Calculated properties

Mo$_{5}$Re$_{3}$ (space group No. 229)
functional: linear response in PBEsol
total EPC strength: 1.23

KIn$_{2}$ (space group No. 74)
functional: linear response in PBEsol
total EPC strength: 0.80

Mg$_{2}$Pt (space group No. 140)
functional: linear response in PBEsol
total EPC strength: 0.19

Ti2Cu2SiP (space group Pmc21)
functional: linear response in PBEsol
total EPC strength: 0.27

LaThBe$_{4}$C$_{4}$ (space group No. 123)
functional: linear response in PBEsol
total EPC strength: 0.63

BaAlSi (space group No. 187)
functional: linear response in PBEsol
total EPC strength: 0.70

o-MAX ScMo$_{2}$AlC$_{2}$
functional: linear response in PBEsol
total EPC strength: 0.40

Zr2RuRh (space group Fm-3m)
functional: linear response in PBEsol
total EPC strength: 0.62